LiScS2 [I4_1/amd]
functional: HSE06
ΔHf: -1.94 eV atom⁻¹

ordered Zr1.5Ti0.5VC3 [P3m1]
functional: vdW-DF-C09
remark: doubtful: it includes the strain energy of another functional's geometry
ΔHf: -0.78 eV atom⁻¹